DFT results

With GAM, we obtain for monoclinic NiPSe3 (space group C2/m) (remark: not the ground state) a density of states within about 0.2 eV of the Fermi level of 0.472 states/eV per atom, a spin polarisation near the Fermi level of 9.30 % and a largest spin moment on one atom of 1.036 μB.

Calculations on trigonal Y3Sb2S(10-10) (space group P-3m1) (10.8 Å thick) with HSE06 yield a density of states within about 0.2 eV of the Fermi level of 0.487 states/eV per atom.

Calculations on tetragonal Rh2ThB2C(100) (space group I4/mmm) (3.8 Å thick) with PBEsol (remark: doubtful) yield a density of states within about 0.2 eV of the Fermi level of 0.414 states/eV per atom.

With r2SCAN+rVV10, we obtain for a nanosheet of monoclinic SnMoSe4 (tin molybdenum selenide) (space group Cm) (thickness 1 layer) a density of states within about 0.2 eV of the Fermi level of 0.342 states/eV per atom.

With rev-vdW-DF2+SOC, we obtain for trigonal MoCoNi intermetallic (space group P3m1) a density of states within about 0.2 eV of the Fermi level of 1.153 states/eV per atom, a largest spin moment on one atom of 0.754 μB and a largest orbital moment on one atom, in size of 0.048 μB.

Calculations on a (100)-oriented surface of orthorhombic Zr2Al3 intermetallic (space group Fdd2) (4.8 Å thick) with PBEsol yield a density of states within about 0.2 eV of the Fermi level of 0.952 states/eV per atom.

With r2SCAN, we obtain for hexagonal AuTa4SiC2(11-20) (space group P-6m2) (7.9 Å thick) a density of states within about 0.2 eV of the Fermi level of 0.390 states/eV per atom.

With BEEF-vdW, we obtain for a (010)-oriented surface of orthorhombic Fe2Rh2Pt5 intermetallic (space group Fmmm) (11.4 Å thick) a density of states within about 0.2 eV of the Fermi level of 1.098 states/eV per atom, a spin polarisation near the Fermi level of -18.54 % and a largest spin moment on one atom of 3.156 μB.

With r2SCAN+SOC, we obtain for RuIr4Co3 (space group P4/mmm) a density of states within about 0.2 eV of the Fermi level of 1.112 states/eV per atom, a largest spin moment on one atom of 1.958 μB and a largest orbital moment on one atom, in size of 0.078 μB.

Calculations on a nanosheet of monoclinic Zr2HfSe2Te4 (space group Cm) (N = 2 layers) with r2SCAN+D3(BJ) yield a density of states within about 0.2 eV of the Fermi level of 0.139 states/eV per atom.

With PBEsol, we obtain for hexagonal CrIr3 intermetallic (space group P63/mmc) a density of states within about 0.2 eV of the Fermi level of 0.790 states/eV per atom, a spin polarisation near the Fermi level of 20.30 % and a largest spin moment on one atom of 0.546 μB.

With HSE06, we obtain for a film, in (10-11) orientation, of Co2PtNi2 intermetallic (≈9-Å-thick layer, indices in the ordered crystal's lattice basis) a density of states within about 0.2 eV of the Fermi level of 0.279 states/eV per atom, a spin polarisation near the Fermi level of -9.41 % and a largest spin moment on one atom of 2.361 μB.

Calculations on a (100)-oriented surface of tetragonal LaRuGe (lanthanum ruthenium germanide) (space group P4/nmm) (4.3 Å thick) with r2SCAN+SOC yield a density of states within about 0.2 eV of the Fermi level of 0.976 states/eV per atom.

Calculations on a (11-20)-oriented surface of rhombohedral Co2AgCu intermetallic (space group R-3m) (7.7 Å thick) with PBEsol yield a density of states within about 0.2 eV of the Fermi level of 1.063 states/eV per atom, a spin polarisation near the Fermi level of -67.67 % and a largest spin moment on one atom of 1.820 μB.

Calculations on a (110)-oriented surface of orthorhombic Ca3In3Sn2 intermetallic (space group Cmcm) (8.7 Å thick) with HSE06 yield a density of states within about 0.2 eV of the Fermi level of 0.525 states/eV per atom.

Calculations on the (110) surface of Heusler HfPd2Sn (space group Fm-3m) (11.5 Å film) with optB86b-vdW yield a density of states within about 0.2 eV of the Fermi level of 0.638 states/eV per atom.